Computed values

compound	symmetry	system	method	remark	result
In-Ga-Zn oxide (amorphous, 2:3:1 metal atomic ratio)	-	Ga atom (bonded to 5 O; 3.77 Å from the defect) at an O vacancy holding one H (charge +1; as H on metal; the missing O was bonded to 1 In and 2 Ga; nearest metals Ga at 1.8 Å, In at 2.2 Å, Ga at 2.5 Å, Ga at 3.4 Å and Ga at 3.8 Å)	r2SCAN meta-GGA	not checked against measurements; a learned potential made the glass; without the cell's charged background, about 0.2 eV higher per unit of positive charge; with the core hole its sign may differ	initial-state gallium 1s core-electron binding energy minus its mean value in the film without defects -0.37 eV; change in the atom's initial-state Ga 1s binding energy on introducing the defect 0.03 eV
Mo	Im3̄m	ordered alloy with Sn on 1 of 16 Mo sites, neutral Mo₁₅Sn supercell, space group Pm-3m, uniaxial tension along [100], transverse stresses relaxed	r2SCAN meta-GGA	not checked against measurements; earlier instabilities weren't tested	theoretical tensile strength, taken at the first true-stress peak 24.1 GPa; engineering tensile strain at peak stress 12.5 %; relative change in ideal tensile strength (ITS) compared with the undoped material -23.7 %
beta-Ga2O3	C2/m	Sr on Ga's site, on the Ga site with 6 O neighbours at a mean 2.00 Å, net spin 1 μB at charge 0 and 0 μB at charge -1	DD-r2SCAN	the same atoms are lower as another defect	transition level ε(−/0) measured from the VBM 1.63 eV; transition level ε(−/0) measured down from the CBM 3.91 eV
monoclinic ZrO₂	P2₁/c	silicon at the zirconium position complexed with titanium at the zirconium position, charge -1, spin 1/2, about C1 symmetry, nucleus: Si with 4 O at 1.64 to 1.71 Å and 1 Ti at 2.84 Å, part of the defect, 2.84 Å from the atom with the most spin	r2SCAN on HSE06 geometries	the isotropic part lacks core polarization	²⁹Si a_iso -7.42 MHz; ²⁹Si dipolar hyperfine coupling T (A∥ = a_iso + 2T) -0.58 MHz
cassiterite (SnO₂)	-	diffusion of interstitial sulfur, path: the lowest for long-range travel along one line, charge +2	DFT (PBEsol)	not checked against measurements	migration energy 1.26 eV
vapor-phase conversion of TiI₄ to Ti(CH₃C(O)O)I3 by protonolysis with CH₃C(O)OH (byproduct HI)	-	-	ωB97X-D3(BJ)	-	entropy of activation at 298 K and 1 bar (singlet pathway, from separated reactants) -158.5 J/(mol K); ZPE contribution to ΔH‡ relative to the separated reactants on the singlet surface -12.0 kJ mol⁻¹
fluorinated α-Al₂O₃(11̄02) (8.2 nm⁻² terminal F, 8.2 nm⁻² bridging F)	-	etch step *AlF + *O + HF(g) + H2O(g) → *AlF-F + *O-H + H2O(g), where F is shared with Al (HF splitting its H-F bond over AlF and O, with H2O as the proton's relay), at a site with one Al that starts bonded to O at 1.83, O at 1.85, O at 1.88, O at 1.94, O at 2.00 and F at 1.93 Å, 1.22 nm² cell	HSE06-D3(BJ)//r2SCAN+rVV10	not checked against measurements; other bonds change too; the surface is metastable, as it has a lower form	reaction energy ΔE_r (free reactants → free products) 0.49 eV; reaction energy ΔE at the most favourable site found (isolated reactants to isolated products) -0.45 eV
HfO2	Pca21	N on O's site next to Ti on Hf's site, charge 0, spin 1/2, on the O site with 3 Hf at a mean 2.10 Å, about C1 symmetry, nucleus: Ti with 1 N at 1.94 Å and 6 O at 2.03 to 2.28 Å, part of the defect, 1.94 Å from the atom with the most spin	PBEsol on HSE06 geometries	not checked against measurements; this charge is never the stable one; the electron may be partly the host's own; the sign means little, as η is near 1	⁴⁷Ti quadrupolar coupling constant 31.3 MHz
amorphous Ga-Zn-O with Ga:Zn = 1:1	-	O atom (bonded to 3 Ga; 2.77 Å from the defect) at an O vacancy holding two H (charge +2; as one H on metal and a hydroxyl; the missing O was bonded to 2 Ga and 1 Zn; nearest metals Ga at 1.9 Å, Ga at 1.9 Å, Ga at 3.5 Å, Zn at 3.8 Å and Ga at 3.8 Å)	LAK on r2SCAN geometries	such values missed their lab check; a learned potential made the glass; includes a lasting rearrangement of the glass	¹⁷O NMR quadrupolar coupling parameter C_Q 3.95 MHz
transition state of the gas-phase protolysis MoO2(acac)2 + CH3CH(CH3)OH → MoO2(CH3CH(CH3)O)(acac) + Hacac	-	singlet path; Hacac: acetylacetone (enol), acac: acetylacetonate	ωB97X-D3(BJ)	-	Mo-O distance (breaking bond) 2.16 Å; Mayer bond order of the breaking Mo–O bond 0.47; H-O distance (breaking bond) 1.19 Å; Mayer bond order of the breaking H–O bond 0.50; forming Mo–O bond length 2.01 Å; MBO(Mo···O) for the bond being formed 0.60
a regular Al-Sn bond near the interface of amorphous Al2O3 on SnO(001)	-	0.7 Å into the SnO from interface 1, total charge 0, reaction: Al-Sn + HF → Al-F + H-Sn	RPBE	one path at one site in one model; may include a change elsewhere in the stack; the end differs between HSE06 and r2SCAN; not checked against measurements	energy change of the reaction (products minus reactants) 0.60 eV
MgCp2 adsorbed on bare rutile TiO2(110)	-	coverage 0.87 per nm², reacted: split into MgC5H5 (on O) and C5H5 (on Ti), 5 Mg-C bonds opened	r2SCAN+rVV10	not checked against measurements; depends on the slab's thickness; other products may be lower	reactive adsorption energy relative to the gas-phase molecule (negative = exothermic) -1.95 eV